Computed values

TiSiO4 in Cmmm, (100) facet, 12.5 Å thick film by GGA-PBEsol → surface energy 0.79 J/m2
CoAuSi2 in Pmc2_1, (110) facet, 9.0 Å thick film by SevenNet-0 (machine-learned potential) → surface energy 0.73 J/m2